First-principles data

r2SCAN+U run on Co₂Na₃SbO₆ in C2/m finished: valence band effective density of states Nv at 300 K = 1.4e+21 per cm³, spacing between the uppermost valence band and the next one of like spin = 0.27 eV, energy distance to the opposite-spin VBM = 0.11 eV
r2SCAN meta-GGA run on Mg2PdAu8 in C2/m finished: formation energy per atom = -0.34 eV atom⁻¹
r2SCAN with spin–orbit coupling run on AlInLi₂F₆ in Imm2 finished: r2SCAN gap with SOC = 4.27 eV
r2SCAN with spin–orbit coupling run on MgCa₃Te₄ in P4/mmm finished: spin-orbit-induced spin splitting in the valence band = 0.00 meV, valence-band spin-splitting constant = 0.00 eV Å, conduction-electron spin splitting = 0.00 meV, spin-splitting strength α in the conduction band = 0.00 eV Å
r2SCAN meta-GGA run on Pt₄Fe₃Mo in Pmma finished: Mo 4d partial density of states at the Fermi level per eV per Mo atom = 0.83, Fe 3d partial density of states at the Fermi level per eV per Fe atom = 0.53, Pt 5d partial density of states at the Fermi level per eV per Pt atom = 0.21
r2SCAN meta-GGA run on ZnCdNa₄Si₄O₁₂ in C2 finished: O 2p PDOS per atom integrated over occupied states = 5.2, O 2p-band center vs. VBM (occupied states) = -2.37 eV
r2SCAN meta-GGA run on Co₆V₇ in R3̄m finished: calculated band-gap energy = 0.00 eV
r2SCAN meta-GGA run on Zn₁₂Pt₇Ba₂ in P6̄ finished: average Bader charge of Ba = 1.28 e, average Bader charge of Pt = -1.10 e, average Bader charge of Zn = 0.43 e
r2SCAN meta-GGA run on tungsten digermanide (WGe₂) in I4/mmm finished: ratio of absorption cross-section to particle volume for a small sphere suspended in water at wavelengths of 400 to 700 nm = 4.5 μm²/μm³, ratio of absorption cross-section to particle volume for a small sphere suspended in water at wavelengths of 700 to 1350 nm = 0.79 μm²/μm³
r2SCAN meta-GGA run on Zn₆Au₆Sc in Immm finished: average interband contribution to Im(ε) in the 800–2500 nm range = 63
r2SCAN meta-GGA run on antiperovskite AlCe₃N finished: plasma energy = 2.51 eV, RMS Fermi velocity = 2.04 ×10⁵ m/s, bulk resistivity × electron mean free path = 24.0 ×10⁻¹⁶ Ω m², spin polarization P of the electric current = -76 %
r2SCAN meta-GGA run on TaZnAl2 in I4/mmm finished: cell volume per atom = 15.6 Å³ per atom
r2SCAN meta-GGA run on SnMn₃ in Pm3̄n finished: calculated E_gap with SO coupling = 0.00 eV [lab value: SnMn3 (P63/mmc): band gap 0 eV (a metal, no gap)]
HSE06 hybrid DFT run on hafnium disulfide (HfS₂) in P6₃/mmc finished: calculated smallest valence-to-conduction band separation at the same k-point = 2.58 eV, calculated E_gap with SO coupling = 1.82 eV, calculated spin-orbit-corrected direct band-gap energy = 2.58 eV [lab value: HfS2 (P-3m1): band gap 2.0 eV (indirect)]
r2SCAN meta-GGA run on CuScGe₂ in Cmcm finished: electric field gradient (EFG) Vzz at scandium nuclei = -0.80 ×10²¹ V/m², η of the EFG at Sc = 0.09, magnitude of CQ(Sc) = 4.26 MHz, frequency of the uppermost Sc NQR line = 0.912 MHz, electric field gradient (EFG) Vzz at copper nuclei = 1.65 ×10²¹ V/m², η of the EFG at Cu = 0.46
r2SCAN+rVV10 run on CsPbCuS2 in P2/c finished: Cs 5p PDOS per atom integrated over occupied states = 6.0, Cs 5p-band center vs. VBM (occupied states) = -8.48 eV, Pb 6s PDOS per atom integrated over occupied states = 1.9, Pb 6s-band center vs. VBM (occupied states) = -7.41 eV, Pb 6p PDOS per atom integrated over occupied states = 1.7, Cu 3d PDOS per atom integrated over occupied states = 9.7
r2SCAN meta-GGA run on CaB5O7F3 in Cmc21 finished: m*_DOS (electrons) = 0.64 m_e, effective DOS Nc (T = 300 K) = 1.3e+19 per cm³, ΔE to next CB = 0.60 eV, mh* = 3.5 m_e, mh* (DOS) = 4.1 m_e, valence band effective density of states Nv at 300 K = 2.1e+20 per cm³
r2SCAN meta-GGA run on Ba2AuZn in P4/mmm finished: bulk resistivity times mean free path along the axis where the product is largest = 12.4 ×10⁻¹⁶ Ω m²
r2SCAN+U run on NiTi₃V₂P₆O₂₄ in R3 finished: average Bader volume per Ni atom = 8.5 Å³, average Bader volume per Ti atom = 6.8 Å³, average Bader volume per V atom = 11.7 Å³, average Bader volume per P atom = 2.8 Å³, average Bader volume per O atom = 15.1 Å³
r2SCAN meta-GGA run on Au₄PdCa₅ in P4/mmm finished: ratio of absorption cross-section to particle volume for a small sphere suspended in water at wavelengths of 400 to 700 nm = 40 μm²/μm³, ratio of absorption cross-section to particle volume for a small sphere suspended in water at wavelengths of 700 to 1350 nm = 5.8 μm²/μm³
r2SCAN meta-GGA run on AgZrY in Cmcm finished: calculated band-gap energy = 0.00 eV
r2SCAN meta-GGA run on Ti₅HfC₃ in C2/m finished: Re εr at 633 nm wavelength = 5.3, imaginary part of the relative permittivity at 633 nm = 13
r2SCAN+rVV10 run on Sn₅S₂Br₆ in C2/m finished: cell volume per atom = 29.6 Å³ per atom
r2SCAN meta-GGA run on Sr6RhZn2 in P21/c finished: magnetic moment = 0.05 μ_B/atom
r2SCAN+rVV10 run on iodyl fluoride (IO₂F) in P2₁2₁2₁ finished: average Bader volume per I atom = 14.3 Å³, average Bader volume per O atom = 14.3 Å³, average Bader volume per F atom = 14.0 Å³
r2SCAN meta-GGA run on Sc₃P₂ in Pnma finished: average Bader volume per Sc atom = 12.6 Å³, average Bader volume per P atom = 28.3 Å³
r2SCAN+U shifted to the HSE06 gap run on V₃ScSr₄O₁₂ in I4/mmm finished: refractive index perpendicular to the c axis at 589 nm = 3.33, index of refraction along c at a wavelength of 589 nm = 2.76
r2SCAN meta-GGA run on VLa₃CaO₈ in Cmcm finished: m*_DOS (electrons) = 6.8 m_e, effective DOS Nc (T = 300 K) = 4.4e+20 per cm³, ΔE to next CB = 0.00 eV, mh* = 2.5 m_e, mh* (DOS) = 6.4 m_e, valence band effective density of states Nv at 300 K = 4e+20 per cm³
r2SCAN meta-GGA run on Ru₃Sc₃SiSb₂ in P6̄2m finished: plasma energy = 3.75 eV, RMS Fermi velocity = 5.77 ×10⁵ m/s, bulk resistivity × electron mean free path = 20.7 ×10⁻¹⁶ Ω m², ωp,min = 1.17 eV, maximum plasma energy ħω_p = 6.29 eV, ρλ product along the best axis = 7.54 ×10⁻¹⁶ Ω m²
r2SCAN meta-GGA run on AlBiO₃ in Pmc2₁ finished: hole effective mass along a = 0.61 m_e, effective mass of holes in the c direction = 0.95 m_e, mh* (∥ b) = 0.96 m_e
r2SCAN+rVV10 run on SnHgTl₂I₄ in C2/m finished: formation energy per atom = -0.54 eV atom⁻¹
r2SCAN+rVV10 run on C₁₂H₁₈Cl₂N₂PdS in P1̄ finished: cell volume per atom = 9.9 Å³ per atom